Simulation summary

* Cr2 Mo1 Ni2 W1 [#51], m/n superlattice, m = 2, n = 2: PBEsol density of states within about 0.4 eV of the Fermi level 1.128 states/eV per atom
* ZrPdGa [P63/mmc]: LDA (VWN) density of states within about 0.4 eV of the Fermi level 0.570 states/eV per atom
* Sb1 Ti2 [#194]: PBEsol density of states within about 0.4 eV of the Fermi level 1.110 states/eV per atom
* Pd2 Pt2 V1 [#85], m/n superlattice, m = 2, n = 2: r²SCAN density of states within about 0.4 eV of the Fermi level 1.028 states/eV per atom
* Nb2Fe [I4/mcm]: r²SCAN density of states within about 0.4 eV of the Fermi level 1.095 states/eV per atom
* Cu2 Pd1 Ta1 [#59]: vdW-DF2 density of states within about 0.4 eV of the Fermi level 0.495 states/eV per atom
* Co1 Pd6 Zn1 [#187], m/n superlattice, m = 1, n = 1: r²SCAN density of states within about 0.4 eV of the Fermi level 0.910 states/eV per atom, spin polarisation near the Fermi level -37.54 %, largest spin moment on one atom 2.283 μB
* Fe2RuRhPt2 [P4mm], 2 + 2 superlattice: PBEsol density of states within about 0.4 eV of the Fermi level 1.185 states/eV per atom, spin polarisation near the Fermi level 8.29 %, largest spin moment on one atom 2.642 μB, magnetocrystalline anisotropy (positive for an easy axis) 0.193 meV/atom, magnetocrystalline anisotropy per volume (positive for an easy axis) 2.341 MJ/m³, orbital moment of the most magnetic element 0.053 μB
* AlSb (aluminium antimonide) [#194]: r2SCAN+D3(BJ) density of states within about 0.4 eV of the Fermi level 0.319 states/eV per atom
* CdNiSn2N4 [I-4], 1 + 1 superlattice: WC density of states within about 0.4 eV of the Fermi level 0.341 states/eV per atom, spin polarisation near the Fermi level -84.28 %, largest spin moment on one atom 1.354 μB
* N2 W1 Zn1 [#186]: r2SCAN+rVV10 density of states within about 0.4 eV of the Fermi level 0.040 states/eV per atom
* Nb1 Ti1 [#164], m/n superlattice, m = 4, n = 4: r²SCAN density of states within about 0.4 eV of the Fermi level 1.284 states/eV per atom
* Ag1 As1 Cu1 O2 P1 Th2 [#25], m/n superlattice, m = 1, n = 1: LDA density of states within about 0.4 eV of the Fermi level 0.050 states/eV per atom
* Ca4Pt4ZnCd [Pmmm], 1 + 1 superlattice: HSE06 density of states within about 0.4 eV of the Fermi level 0.320 states/eV per atom
* Co1 Fe1 Mo1 Pt1 [#123], m/n superlattice, m = 2, n = 2: WC density of states within about 0.4 eV of the Fermi level 0.936 states/eV per atom, spin polarisation near the Fermi level -12.70 %, largest spin moment on one atom 2.618 μB
* Ag1 Co6 Ir1 Nb2 Ta2 [#160], m/n superlattice, m = 1, n = 1: r²SCAN density of states within about 0.4 eV of the Fermi level 1.266 states/eV per atom
* Co2 Si2 Ti1 [#139]: BLYP density of states within about 0.4 eV of the Fermi level 0.646 states/eV per atom
* B27-titanium monoboride: r²SCAN density of states within about 0.4 eV of the Fermi level 0.492 states/eV per atom
* TiCo2Cu [P4/mmm]: PBEsol density of states within about 0.4 eV of the Fermi level 0.804 states/eV per atom, spin polarisation near the Fermi level -49.25 %, largest spin moment on one atom 0.453 μB
* PtSi2 [Fm-3m]: LDA density of states within about 0.4 eV of the Fermi level 0.303 states/eV per atom
* Cr4 Hf1 Nb1 [#216]: HSE06 density of states within about 0.4 eV of the Fermi level 0.414 states/eV per atom
* Cu2 Mo1 Ta1 Ti2 [#99], m/n superlattice, m = 1, n = 1: r²SCAN density of states within about 0.4 eV of the Fermi level 0.716 states/eV per atom
* Ge2 Pt1 Y1 [#63]: OFR2 density of states within about 0.4 eV of the Fermi level 0.326 states/eV per atom
* Al3 Ga3 Pd4 [#10], m/n superlattice, m = 1, n = 1: r2SCAN+rVV10 density of states within about 0.4 eV of the Fermi level 0.228 states/eV per atom
* Nb1 Ta1 Ti2 [#25], m/n superlattice, m = 1, n = 1: HSE06 density of states within about 0.4 eV of the Fermi level 1.018 states/eV per atom
* Ca1 Ge1 Ni2 Si1 [#129]: optB86b-vdW density of states within about 0.4 eV of the Fermi level 0.569 states/eV per atom
* FeReAu2Ga4 [P2/m], 2 + 2 superlattice: HSE06 density of states within about 0.4 eV of the Fermi level 0.292 states/eV per atom, spin polarisation near the Fermi level 1.55 %, largest spin moment on one atom 2.511 μB
* Al4 Mn2 Ni1 Pd1 [#47], m/n superlattice, m = 1, n = 1: WC density of states within about 0.4 eV of the Fermi level 0.484 states/eV per atom, spin polarisation near the Fermi level -28.36 %, largest spin moment on one atom 2.350 μB
* Ta3Zn [Pm-3n]: revTPSS density of states within about 0.4 eV of the Fermi level 1.226 states/eV per atom
* Ge1 La4 P1 Te2 [#65]: PBEsol density of states within about 0.4 eV of the Fermi level 0.404 states/eV per atom
* Cu1 Ni3 [#12]: PBEsol density of states within about 0.4 eV of the Fermi level 1.364 states/eV per atom, spin polarisation near the Fermi level -51.08 %, largest spin moment on one atom 0.500 μB
* Al1 Au4 Ga1 Mg2 [#164], m/n superlattice, m = 1, n = 1: optB88-vdW density of states within about 0.4 eV of the Fermi level 0.225 states/eV per atom